- Si-O bond breaking by OH⁻(aq) in SiO₂ modeled as a SiF₃-OSi(OH)₃ cluster, 1 further explicit water, etchant at 1 mol/L, associative path: ωB97M-V/SMD//B3LYP-D4 (remark: this method missed its lab check; with so few waters the separated reactants lie too high, so the etchant seems too reactive) reactant complex (RC) electronic energy relative to infinitely separated reactants -103.3 kJ mol⁻¹, E_el(TS1) − E_el(separated reactants) for Si–O bond formation with H transfer -94.8 kJ mol⁻¹, electronic energy of the first intermediate (adduct) relative to the separated reactants -185.0 kJ mol⁻¹, second-transition-state electronic energy ΔE measured from the isolated reactants (Si–O bond making) -144.1 kJ mol⁻¹, relative electronic energy of the second intermediate (adduct, separated reactants set to zero) -152.4 kJ mol⁻¹, ΔE_el(TS3, Si–O cleavage + H transfer) vs. separated reactants -92.0 kJ mol⁻¹
- GeO₂ (amorphous), reaction Ge-O + HBr → Ge-Br + H-O of one molecule with one Ge-O bond, at one 1.75 Å bond picked as typical, with the attacked Ge bonded to 4 O, and the leaving O to 2 Ge at an angle of 135° to the bond: r2SCAN+rVV10 (remark: not checked against measurements; a learned potential made the glass) relative energy ΔE of the reactant complex (free gas + empty glass = 0) -0.46 eV
- adsorbed Ta monomer at a type-B step (triangular microfacet) on Os(0001): DFT-PBEsol (remark: the same calculation in r2SCAN+rVV10 missed its lab check on barriers) hop barrier on the terrace at the top of the step 0.628 eV, barrier to adatom hopping along the ascending step edge, on the lower terrace side 0.899 eV, step-down diffusion barrier via the hopping mechanism, relative to the upper-edge site 1.166 eV, ESB for a descending hop (descent transition state relative to terrace transition state) 0.708 eV, descent saddle-point energy for the exchange mechanism, relative to the upper-edge adsorption site 1.159 eV, E_ES (exchange), descent saddle relative to terrace saddle 0.701 eV
- bulk fcc Ir without defects, pulled normal to (112) at 0 K with the lateral lattice held and no shear, in its smallest cell, which allows no slip: DFT-PBEsol (remark: not checked against measurements) ideal tensile strength (maximum normal stress) 52.9 GPa
- substitutional P on the Cu site at the coincidence-site interface of Al-terminated θ-CuAl₂(001) and Ta-terminated WC-structured TaN(0001), most stable site, one solute atom per 1.08 nm², matched at 3:15 surface cells, rotated by 15°, TaN strained by 0.1% and -3.7%: DFT (r2SCAN) (remark: an idealized interface, with no sites tried inside the TaN) distance between the phosphorus solute and its closest copper neighbor 2.26 Å, distance between the phosphorus solute and its closest aluminum neighbor 2.38 Å, net atomic charge of the P solute (Bader) -2.12 e, Voronoi cell volume of the P solute 15.4 Å3
- cubic MgZn₃Se₄ (space group P4̄3m), Sb replacing Se (Sb_{Se}), an ordered alloy: hybrid DFT (HSE06) closest antimony–zinc distance, charge state 0 2.57 Å, off-center displacement of Sb (charge state 0) 0.13 Å
- a-Ga₂O₃, metal atom (of those within 4 Å) whose 1s level changes most at interstitial H (charge +1): LAK ΔSCF on r2SCAN geometries (remark: not checked against measurements; a learned potential made the glass; without the cell's charged background, about 0.2 eV higher per unit of positive charge; some sites include a lasting rearrangement of the glass) Ga 2p binding energy minus its mean value in the defect-free film (averaged over 31 Ga sites) 0.28 eV, lowest shift in Ga 2p core-electron binding energy (ΔCEBE) among 31 gallium sites, measured from the gallium mean in the defect-free film -0.39 eV, maximum ΔE_B(Ga 2p) over 31 Ga-occupied sites, referenced to the mean for Ga in the defect-free film 0.79 eV, average Ga 2p chemical shift for gallium bonded to 4 O (14 sites, relative to the mean gallium binding energy in the defect-free film) 0.39 eV, average Ga 2p chemical shift for gallium bonded to 5 O (14 sites, relative to the mean gallium binding energy in the defect-free film) 0.24 eV, average Ga 2p chemical shift for gallium bonded to 6 O (3 sites, relative to the mean gallium binding energy in the defect-free film) -0.05 eV
- polar orthorhombic (Pca21) ZrO2 with La on 3.12% of the cation sites and H on 1.56% of the anion sites, stress-free, one quasi-random Zr31LaO63H cell, uniform polarization reversal with oxygen crossing the cation planes, through Pbcm: DFT (r2SCAN) (remark: not checked against measurements) ferroelectric switching energy barrier 140.6 meV per formula unit, reaction energy of polarization switching, E_final − E_initial, without dopant rearrangement 0.0 meV per formula unit, spontaneous polarisation along c, taken as half the switched charge 67.4 μC/cm²
- In-Ga-O in the amorphous phase (In:Ga at. ratio 3:1), O atom (bonded to 3 In; 3.18 Å from the defect) at an O vacancy holding one H (charge +1; as H on metal; the missing O was bonded to 3 In and 1 Ga; nearest metals In at 2.0 Å, In at 2.1 Å, Ga at 2.1 Å, In at 2.7 Å and Ga at 3.7 Å): DFT (r2SCAN) (remark: such values missed their lab check; a learned potential made the glass) nuclear quadrupole coupling constant C_Q of ¹⁷O 3.19 MHz, electric field gradient asymmetry parameter 0.88
- CH₂CNH on the Al-terminated (100) surface of NiAl: r2SCAN+rVV10//rev-vdW-DF2 (remark: the same calculation in rev-vdW-DF2 missed its lab check) E_ads (negative if bound) -3.68 eV, ΔE_f (vs. CH₄(g), NH₃(g), H₂(g)) 1.10 eV
- otherwise clean Si₀.₅Ge₀.₅(001)-(2×1) coherently strained to Si (−2.0% strain), reaction SiHCl2* → SiHCl* + Cl* (decomposition of an adsorbed fragment; the group's Cl moves to a surface Si atom that is three or more bonds from its site, and its Si atom bonds to a surface Si atom that is two bonds from its site) at the two atoms of one dimer (Si-SiHCl2 and Si-H), 2.36 nm² cell: transition-state theory on r2SCAN+rVV10 (remark: this method missed its lab check on barriers; a state with two lone dangling bonds may have a lower, spin-polarized form; one random arrangement of the alloy) log10 of the rate coefficient for crossing the barrier, in s⁻¹, at 400 °C 7.6, log10 of the rate coefficient for crossing the barrier, in s⁻¹, at 600 °C 8.7, log10 of the rate coefficient for crossing the barrier, in s⁻¹, at 800 °C 9.4, log10 of the rate coefficient for crossing the barrier, in s⁻¹, at 1000 °C 9.9
- dissociation of adsorbed SiH₃CH₃ into adsorbed CH₃ and SiH₃ on the Ni/Si-terminated NiSi(111) surface bearing 1.9 acetylacetonate (acac) per nm², 1.54 nm² cell, acac: acetylacetonate: optB88-vdW//rev-vdW-DF2 (remark: not checked against measurements) Δ_rE for separately adsorbed species -0.86 eV
- H₂O adsorbed on the Si-terminated (011) surface of MnP-type RhSi (axes b < a < c) with 12.6 Si per nm² adsorbed beforehand, 1.58 nm² cell: rev-vdW-DF2 (remark: this method missed its lab check on clean surfaces; the surface itself rearranges; the layer rearranges into a higher form than its reference, and a lower one may exist; the search may have missed a lower arrangement of the layer) E_ads (negative if bound) -0.45 eV, adsorption energy relative to that on the clean surface (positive = destabilized) 0.20 eV
- copper (111) (clean starting surface, added oxygen coverage 9.1 nm⁻²), recoil ejection of O from the surface, kick along the outward normal to the O atom, which has 3 O-Cu bonds to the surface and is outermost, 0.66 nm² cell at 0 K, one trajectory after a recoil of 6.88 eV: r2SCAN molecular dynamics maximum force opposing ejection of the O atom 5.08 eV/Å, O rise at F_max 0.89 Å, angle between the flight direction and the surface normal as the O comes clear 9 degrees, in-plane E_k of the O recoil as it escapes the surface 0.01 eV, total kinetic energy of the slab atoms at the moment the O comes clear 0.37 eV, displacement of the most displaced slab atom as the oxygen atom clears the surface 0.32 Å
- diffusion of the pair of substitutional As and a vacancy on Si sites along the Σ19 (331)[1-10] symmetric tilt grain boundary in diamond-cubic Si, charge 0: hybrid DFT (HSE06) (remark: not checked against measurements) energy of the segregated defect minus that of the same defect in bulk Si -1.08 eV
- m-HfO₂, pair made of Al replacing Hf and In replacing Hf (Al_{Hf}–In_{Hf}), charge -1, spin 1/2, about C1 symmetry, nucleus: Al with 6 O at 1.84 to 2.18 Å, part of the defect, 1.87 Å from the atom with the most spin: hybrid DFT (HSE06) (remark: this charge is never the stable one; the isotropic part lacks core polarization) isotropic ²⁷Al HFCC -15.0 MHz, axial part b of the aluminum-27 hyperfine interaction (A∥ = A_iso + 2b) 0.91 MHz
- H loss from Si₃H₈* to give SiH₃SiH₂SiH₂* and H* on the Si-terminated (112) facet of tetragonal-phase WSi₂ already carrying 12.9 O adatoms per nm², 1.24 nm² cell: r2SCAN+rVV10//rev-vdW-DF2 (remark: the same calculation in rev-vdW-DF2 missed its lab check on clean surfaces' barriers; the surface itself rearranges; it may split as it lands; may include a further rebuilding of the surface) E_TS − E_IS, with the adsorbed reactant as initial state 1.17 eV
- the reaction SiHF* → SiF* + H* on Si-terminated ZrSi2(021) (axes c < a < b): rev-vdW-DF2 (remark: this method missed its lab check; the barrier may be too low, as DFT didn't follow the whole path) E_TS − E_IS, with the adsorbed reactant as initial state 0.14 eV
- Ga-Zn-O in the amorphous phase (Ga:Zn at. ratio 1:5), O atom (neighbours Ga at 1.91 Å (which has 4 O), Zn at 1.97 Å (4 O), Zn at 2.03 Å (4 O), Zn at 2.03 Å (4 O)), defect-free, quenched sample 1, 1 eV broadening, energy scale calibrated to ZnO's measured peak: r2SCAN with a full core hole (remark: such values missed their lab check; a learned potential made the glass) leading-edge position of the O K-edge XAS at σ_abs = 0.25 Mb 532.65 eV, intensity-weighted mean energy of the O K-edge absorption (528–548 eV) 538.37 eV, X-ray absorption peak energy E_p (O K edge, 1st of 3 peaks) 535.9 eV, O K-edge NEXAFS peak energy (2nd peak out of 3) 537.6 eV, E_peak (O K-edge absorption, peak 3 of 3) 543.9 eV
- isolated lithium adatom on an unsupported 2H-MoTe₂ monolayer: hybrid DFT (HSE06) (remark: a charge is only barely stable) lower end of the range of stable charges -1 e
- hydroxylated h-La₂O₃(0001) with 10.0 OH nm⁻², Cl atom (bonded to 2 La of the surface; accepting 2 H bonds from O) of reacted HCl (split into Cl (on La) and H (on O)), coverage 0.83 per nm²: r2SCAN ΔSCF on r2SCAN+rVV10 geometries (remark: its lab check passed, but had no case like this; one of several forms of this termination; the surface is metastable, as it has a lower form; other products may be lower; a little less sure, as it converged slowly) E_B(Cl 2p3/2) (adsorbate-free surface E_vac = 0, calibrated to one experimental line) 201.71 eV
- HfZrO4 (space group Pc), Al on Zr's site next to Ti on Hf's site, polar orthorhombic phase, Hf and Zr in alternate (001) planes, charge -2, spin 1/2, about C1 symmetry, nucleus: O with 1 Ti at 2.03 Å, 1 Zr at 2.06 Å and 1 Hf at 2.11 Å, 2.03 Å from the atom with the most spin: r2SCAN on HSE06 geometries (remark: in a test radical the isotropic part was over 25% off the all-electron value) isotropic ¹⁷O hyperfine constant A_iso 2.96 MHz, ¹⁷O anisotropic HFCC A_aniso (A∥ = A_iso + 2A_aniso) -1.63 MHz
- clean Au(111) slab, etch step ClF3(g) → ClF2 (on 2 Au) + F (on 2 Au) (ClF3 breaking its Cl-F bond), 1.16 nm² cell: rev-vdW-DF2//r2SCAN+rVV10 (remark: not checked against measurements) ΔE from the separated reactants to the product -2.53 eV
- regular As-As bond with added NH near the interface of Al2O3 on As-terminated In0.5Ga0.5As(001), 1.2 Å into the In0.5Ga0.5As from interface 1, the upper As-terminated (001) face of In0.5Ga0.5As against Al2O3: HISS (remark: one site in one model; a lower structure may be missing; includes a wider rearrangement of the stack; not checked against measurements) passivation reaction energy (negative if exothermic) exchanging atoms with N₂ molecules and H₂ molecules at a Fermi level at mid-gap of In₀.₅Ga₀.₅As -0.18 eV, passivation reaction energy (negative if exothermic) from NH3, releasing H2 (Fermi level at mid-gap of In0.5Ga0.5As) 1.04 eV
- bare W(110), band of the C-O stretch of O bonded to C and two W (one mode per cell) at the reacting site after the step Ru(dmbd)(CO)3 → Ru(dmbd)(CO)2* + CO* (dmbd = 2,3-dimethylbutadiene), 1.1 nm² cell: r2SCAN+rVV10 (remark: not checked against measurements; the product may have lower forms) per-cell infrared absorption intensity for light polarized normal to the surface 4.5 km/mol
- rutile SnO₂(110) fluorinated to a coverage of 9.3 F atoms/nm², reaction Sn* + 4 F* + 3 Zn(C2H5)2(g) → Sn vacancy + SnF(C2H5)3(g) + 3 ZnF(C2H5)(g) at a top Sn atom (originally bonded to 5 O and 1 F), 1.29 nm² cell: rev-vdW-DF2//r2SCAN+rVV10 (remark: r2SCAN+rVV10 missed its lab check on which materials etch; sensitive to the slab's thickness) net reaction energy per atom removed 2.86 eV
- CH₃CH₂I(ads) → CH₂CH₂I(ads) + H(ads) on Mo(110) at a Br precoverage of 5.3 nm⁻², 1.12 nm² cell: r2SCAN+rVV10//rev-vdW-DF2 (remark: the same calculation in rev-vdW-DF2 missed its lab check on clean surfaces' barriers; the layer rearranges into a higher form than its reference, and a lower one may exist; an adsorbed state may be short-lived; the saddle is mainly another motion than the bond's breaking; further bonds break past the saddle) reverse barrier height, E_b,rev, from products at infinite separation on the surface 0.34 eV
- antipolar Pbca-ZrO₂ with 6.25% of the host cations replaced by calcium and 3.12% of the oxygen sites left vacant to compensate, clamped to the polar phase's (111) plane at -2% biaxial strain, in its own lowest orientation, one quasi-random Zr30Ca2O62 cell: DFT (r2SCAN) (remark: not checked against measurements) theoretical VBM–CBM gap (counting any defect levels) 4.21 eV
- α-cristobalite SiO₂(101) with a single-silanol density of 4.9 nm⁻², band of the bend of OH bonded to Hf and Si (one mode per cell) at the reacting site after the step O-HfCl3* + tBuOH → O-HfCl2(OtBu)* + HCl (earlier: HfCl4 binds at O-H and loses Cl as HCl), 1.6 nm² cell: rev-vdW-DF2 (remark: such values missed their lab check in r2SCAN+rVV10; the product may have lower forms) ω_harm 1050 cm^-1
- MoN (space group Pnma), C trapped at a vacancy of N, C next to 6 Mo, including the vacancy's formation, C taken from CH4 with release of H2, removed N referred to the pure element: PBEsol on rescaled r2SCAN geometries (remark: not checked against measurements; the defect's cell may have distorted, which slightly raises its energy) heat of solution without zero-point correction 2.56 eV, impurity solution energy after r2SCAN zero-point correction 2.02 eV
- monoclinic (P21/c) HfO2 with La on 6.25% of the cation sites and compensating vacancies on 1.56% of the O sites, clamped to the polar phase's (111) plane at +3% biaxial strain, in its own lowest orientation, one quasi-random Hf30La2O63 cell: DFT-PBEsol (remark: not checked against measurements) relative energy with respect to the ferroelectric Pca2_1 film -42.7 meV per formula unit
- Co(CO)₃(NO)* → Co(CO)₃* + NO* on the Al/Co-terminated CoAl(110) surface with 14.3 preadsorbed Al atoms/nm², 0.91 nm² cell: harmonic transition-state theory on RPBE//rev-vdW-DF2 (remark: the surface itself rearranges; only an estimate, as no saddle converged; may be too fast, as any rise to the separated fragments isn't counted) log10 of the fraction of gas-phase collisions with the surface that lead to reaction at 300 °C 0.0